Computed values

1. HfGeO4 (I41/a): DFT-r2SCAN ab-plane effective electron mass 0.68 mₑ, effective mass of electrons along the crystallographic c axis 2.2 mₑ
2. SrMoO3 (P-1): r2SCAN+U effective electron mass at 45° to the c direction 0.58 mₑ, effective mass of electrons (2° from the normal to the a–c plane) 5.1 mₑ, m_e* (44° from [100]) 21 mₑ
3. potassium lithium scandium bromide KLiScBr5 (C2/c, monoclinic): r2SCAN+rVV10 effective electron mass at 3° to the c direction 1.2 mₑ, CB effective mass m_e* at 3° from the a* direction 8.3 mₑ, electron effective mass along b 32 mₑ
4. In4SnTe7 (Pmn21): r2SCAN+rVV10 electron effective mass along b 0.27 mₑ, electron mass parallel to the a-axis 0.63 mₑ, effective mass of electrons along the crystallographic c axis 1.1 mₑ